tetragonal Th2SbN2 (I4/mmm) (-3% equibiaxial strain in (001), other strain components zero) was studied in DFT (r2SCAN), where its mean distance to the nearest neighbour equals 2.560 Å, its shortest distance from Sb to its first shell of neighbours equals 3.591 Å and its longest distance from Sb to its first shell of neighbours equals 3.991 Å.
Within DFT-PBE, a two-dimensional (2D) nanosheet of WMoS4 is found to have a mean distance to the nearest neighbour of 2.414 Å, a height between the outermost atoms of 3.135 Å, a lattice constant a of 3.185 Å, a lattice constant b of 5.518 Å and a mean distance from the S site to its 3 nearest neighbours of 2.417 Å.